First-principles data

gaseous Ti(OtBu)4, name: tetrakis(tert-butoxo)titanium by ωB97M-V//ωB97X-D3(BJ) => O 2p character of the orbital vacated on vertical ionization 74 %, C 2p character of the orbital vacated on vertical ionization 19 %, r_rms (ionized orbital, vertical ionization) 2.1 Å